| Crystal | System | Method | Remark | Result |
|---|---|---|---|---|
| gas-phase formation of SiHCl2SiHCl2 and HCl from SiHCl3 and SiH2Cl2 by silylation | - | CCSD(T)//ωB97X-D3(BJ) | not checked against measurements | molar reaction enthalpy ΔrH at T = 298 K 100.0 kJ/mol |
| extra Sr atom in FSG dielectric (SiOF) (7% F) | charge q = +1, EF − E_VBM = Eg/2, mean of the per-cell minimum-energy sites | DFT-r2SCAN | not checked against measurements; the glass is a bond-switching model | E_sol (ref. bulk Sr) -1.04 eV; E_sol (ref. free Sr atom) -2.87 eV |